Calculated properties

formula  system  theory  remark  result
amorphous MoO3 with 4.1 OH per nm² (a model of molybdenum's native oxide)  reaction [C5H4N]H* + MoO2Cl2 → [C5H4N]MoO2Cl* + HCl at a full inhibitor layer of pyridine (bound by pyridine → C5H4N* + H*; 2.0 per nm²), 1.46 nm² cell, gas at 10 Pa  transition-state theory on HSE06-D3(BJ)//r²SCAN+rVV10  not checked against measurements; a structure isn't fully relaxed; from a constrained structure, not a true saddle; its electronic state is in doubt; one patch of a glass that a learned potential made; with estimated vibrations  log10 of the net turnover frequency in s⁻¹ at 250 °C, neglecting competing reactions 0.8; log10 of the net turnover frequency in s⁻¹ at 400 °C, neglecting competing reactions 1.1; log10 of the net turnover frequency in s⁻¹ at 550 °C, neglecting competing reactions 0.9
bare Pt(111) surface  reaction HfCp(NMe2)3 → C11H22HfN3* + H* (by C-H scission; HfCp(NMe2)3 = (cyclopentadienyl)tris(dimethylamido)hafnium), at a gas pressure of 10 Pa, in a 1.07 nm² simulation cell  transition-state theory on rev-vdW-DF2//r²SCAN+rVV10  this method missed its lab check on sticking probabilities; its electronic state is in doubt; with estimated vibrations  log10 of the net turnover frequency in s⁻¹ at 150 °C, neglecting competing reactions 4.1; log10 of the net turnover frequency in s⁻¹ at 250 °C, neglecting competing reactions 4.1; log10 of the net turnover frequency in s⁻¹ at 350 °C, neglecting competing reactions 4.0; log10 of the net turnover frequency in s⁻¹ at 450 °C, neglecting competing reactions 4.0
amorphous SiO2 with 4.1 OH per nm²  reaction O-H* + CoCp(CO)2 → O-Co(CO)2* + CpH (CoCp(CO)2 = dicarbonyl(cyclopentadienyl)cobalt) at a full inhibitor layer of bis(dimethylamino)dimethylsilane (bound by SiMe2(NMe2)2 + H* → SiC4H12N* + C2H7N; 2.1 per nm²), less one molecule per cell,, 1.45 nm² cell, gas at 10 Pa  transition-state theory on optB88-vdW//r²SCAN+rVV10  not checked against measurements; one patch of a glass that a learned potential made; the reference layer relaxed to a lower form; the slab has a lower form; with estimated vibrations  log10 of the net turnover frequency in s⁻¹ at 150 °C, neglecting competing reactions -13.9; log10 of the net turnover frequency in s⁻¹ at 250 °C, neglecting competing reactions -11.3; log10 of the net turnover frequency in s⁻¹ at 350 °C, neglecting competing reactions -9.5
hydroxylated hexagonal La2O3(0001), with 10.0 OH per nm²  reaction HfCl4 → HfCl3* + Cl* at a full inhibitor layer of butanethiol (bound by BuSH + OH* → C4H9S* + H2O; 5.8 per nm²), 1.20 nm² cell, gas at 10 Pa  transition-state theory on r²SCAN+rVV10  not checked against measurements; an unconfirmed saddle; includes a rearrangement of the surface; other bonds change too; the inhibitors move aside, over an unknown barrier; the product can fall back, so it assumes a further step that takes 1 s; the slab has a lower form; the surface has many forms, and lower ones may exist; with estimated vibrations  log10 of the net turnover frequency in s⁻¹ at 150 °C, neglecting competing reactions -27.1; log10 of the net turnover frequency in s⁻¹ at 250 °C, neglecting competing reactions -24.6; log10 of the net turnover frequency in s⁻¹ at 350 °C, neglecting competing reactions -22.9
TiN(111) slab with NH groups filling all the positions that would continue the N sublattice  reaction N-H* + RuCp2 → N-Ru(C5H5)* + CpH (RuCp2 = bis(cyclopentadienyl)ruthenium), at a gas pressure of 10 Pa, in a 0.93 nm² simulation cell  transition-state theory on r²SCAN+rVV10  this method missed its lab check on sticking probabilities  log10 of the net turnover frequency in s⁻¹ at 150 °C, neglecting competing reactions -28.1; log10 of the net turnover frequency in s⁻¹ at 250 °C, neglecting competing reactions -22.6; log10 of the net turnover frequency in s⁻¹ at 350 °C, neglecting competing reactions -18.7; log10 of the net turnover frequency in s⁻¹ at 450 °C, neglecting competing reactions -16.0
NH$_{2}$- and H-passivated Si(100)-(2×1) with one of each on every dimer and the NH$_{2}$ groups lined up on a single side of the row  reaction N-H* + MoOCl4 → N-MoOCl3* + HCl, at a gas pressure of 10 Pa, in a 1.18 nm² simulation cell  transition-state theory on r²SCAN+rVV10  this method missed its lab check on sticking probabilities; an electron probably moves on adsorption; the adsorbed by-product has given its proton to another atom; the path was followed in a higher electronic state  log10 of the net turnover frequency in s⁻¹ at 150 °C, neglecting competing reactions 3.4; log10 of the net turnover frequency in s⁻¹ at 250 °C, neglecting competing reactions 4.1; log10 of the net turnover frequency in s⁻¹ at 350 °C, neglecting competing reactions 3.9; log10 of the net turnover frequency in s⁻¹ at 450 °C, neglecting competing reactions 3.4
bare Rh(111)  reaction [C4H9S]* + Hf(NMe2)4 → NMe2* + [C4H9S]Hf(NMe2)3 (Hf(NMe2)4 = tetrakis(dimethylamido)hafnium) at a full inhibitor layer of butanethiol (bound by BuSH → C4H9S* + ½ H2; 7.0 per nm²), 0.99 nm² cell, gas at 10 Pa  transition-state theory on rev-vdW-DF2//r²SCAN+rVV10  not checked against measurements; a surface atom is drawn up, over an unknown barrier; an inhibitor lifts off the surface, over an unknown barrier; from a constrained structure, not a true saddle; its electronic state is in doubt; r2SCAN+rVV10's magnetism here may be an artefact; the final products' energy is unknown; with estimated vibrations  log10 of the net turnover frequency in s⁻¹ at 150 °C, neglecting competing reactions -45.1; log10 of the net turnover frequency in s⁻¹ at 250 °C, neglecting competing reactions -37.8; log10 of the net turnover frequency in s⁻¹ at 350 °C, neglecting competing reactions -32.8
amorphous HfO$_{2}$ with 6.7×10¹⁴ OH/cm²  reaction O-H* + HfCl4 → O-HfCl3* + HCl at a full inhibitor layer of butanoic acid (bound by nPrCOOH + OH* → C4H7O2* + H2O; 5.0 per nm²), at a gas pressure of 10 Pa, in a 1.19 nm² simulation cell  transition-state theory on ωB97M-V//r²SCAN+rVV10  not checked against measurements; a lower path may exist; from a constrained structure, not a true saddle; one patch of a glass that a learned potential made; the final products' energy is unknown; with estimated vibrations  log10 of the net turnover frequency in s⁻¹ at 150 °C, neglecting competing reactions -31.0; log10 of the net turnover frequency in s⁻¹ at 250 °C, neglecting competing reactions -25.3; log10 of the net turnover frequency in s⁻¹ at 350 °C, neglecting competing reactions -21.4